## alpha-YC2
GGA-PBEsol results
remark: not checked against measurements
ballistic conductance per unit area across the (001) plane: 0.839 ×10¹⁵ S/m²
ballistic conductance per unit area across the (100) plane: 0.698 ×10¹⁵ S/m²
ballistic conductance per unit area across the (110) plane: 0.647 ×10¹⁵ S/m²
ballistic conductance per unit area across the (101) plane: 0.742 ×10¹⁵ S/m²
ballistic conductance per unit area across the (111) plane: 0.683 ×10¹⁵ S/m²
average Sharvin conductance per unit area over all plane orientations: 0.737 ×10¹⁵ S/m²

## dissociation of adsorbed NHCHCHN into adsorbed NCHCHN and H on the Al/Ni-terminated NiAl(110) surface
RPBE//rev-vdW-DF2 results
remark: not checked against measurements
reaction energy at infinite separation of the adsorbed species: 0.09 eV

## CuAl2 [I4/mcm], dissolved Hf, rich limits set by the pure elements or spontaneous vacancies, ignoring other compounds
r²SCAN results
remark: this method missed its lab check
activation energy for Al-vacancy-mediated diffusion at equilibrium under Cu-rich conditions, referenced to the most stable site: 1.76 eV
Al-rich equilibrium activation enthalpy of diffusion via V_Al, with its most stable site as the zero of energy: 2.00 eV

## fluorine-terminated m-HfO2(-111) with a F surface density of 18.3 nm⁻², ligand transfer F* + Si(CH3)4 → CH3* + SiF(CH3)3, which hands CH3 to a top Hf atom (originally bonded to 5 F and 3 O), in-plane supercell area: 1.31 nm2
r2SCAN+rVV10 results
remark: not checked against measurements; the starting site has a lower form; the surface is metastable, as it has a lower form
binding energy of the reactant on the surface before reaction (negative if bound): -0.41 eV
reaction energy from the separated reactants to the separated products, in the surface's lowest form found: 0.71 eV